Compound & Symmetry & System & Method & Remark & Result \\
\hline
CaO5Sr4 & I4/m & Ca-site Cu, on 1 of 4 sublattice sites & TM & - & net magnetic moment of the simulation cell (spin only) 1 μ_B; maximum local spin moment 0.555 μ_B \\
Ga2MoNb2 & P4/mbm & - & r²SCAN & - & density of states within about 0.2 eV of the Fermi energy 0.329 states/eV per atom \\
Ti5Te & Cmmm & neutral O interstitial, 36-atom cell & HSEsol & - & density of states within about 0.4 eV of the Fermi energy 0.745 states/eV per atom \\
H2O6P2Zr & P-3 & - & TASK & doubtful & harmonic average of the effective mass of holes over crystal directions 3.095 m₀ \\